Simulation summary

amorphous oxide of In and Zn in the atomic ratio 2:1, O atom (neighbours Zn at 2.04 Å (which has 4 O), In at 2.11 Å (5 O), In at 2.18 Å (6 O)), non-defective cell, melt-quench realization 4, spectrum broadened by 1 eV, photon energies calibrated using the experimental ZnO peak / r2SCAN with a full core hole (remark: such values missed their lab check; a learned potential made the glass) / O K-edge onset energy (σ = 0.25 Mb) 530.98 eV / absorption-weighted mean photon energy ⟨E⟩ at the O K edge from 528 to 548 eV 538.21 eV / X-ray absorption peak energy Ep (O K edge, 1st of 5 peaks) 533.1 eV / E_peak (O K-edge XAS, 2nd of 5 peaks) 536.5 eV / O K-edge photoabsorption peak location (no. 3 of 5) 538.8 eV / location of the 4th of 5 maxima in the O K-edge absorption cross-section 542.0 eV
amorphous indium gallium zinc oxide with an atomic ratio of In:Ga:Zn = 2:1:2, O atom (bonded to 1 In, 1 Ga and 2 Zn at 1.90 to 2.42 Å), melt-quench model no. 7, without defects / DFT (r2SCAN) (remark: such values missed their lab check; a learned potential made the glass) / ¹⁷O quadrupolar coupling constant C_Q -1.76 MHz / asymmetry parameter of the nuclear quadrupole interaction 0.53
F-terminated m-HfO₂(1̄11) (18.3 F nm⁻²), C atom (in CH4, which has no bond to the surface; bonded to 4 H) of reacted AlHMe2 (split into CH3Al (on F) and CH4 (with no bond to the surface)), θ = 0.76 nm⁻² / HSE06 ΔSCF on r2SCAN+rVV10 geometries (remark: its lab check passed, but had no case like this; the surface is metastable, as it has a lower form; other products may be lower) / C 1s binding energy (referenced to the vacuum level of the adsorbate-free surface, calibrated to one measured line) 290.79 eV
α-cristobalite SiO2(101) with 4.9 single silanols per nm², band of the O-H stretch of hydrogen-bonded OH bonded to Si (one mode per cell) at the reacting site after the step Hf-O-H* + SiMe3(NMe2) → Hf-O-SiMe3* + HNMe2 (earlier: HfCl4 binds at O-H and loses Cl as HCl, then H2O replaces the grafted group's Cl with OH, releasing HCl (three times)), 1.6 nm² cell / rev-vdW-DF2 (remark: not checked against measurements; another conformer than in r2SCAN+rVV10; the product may have lower forms) / out-of-plane IR intensity per cell 180 km/mol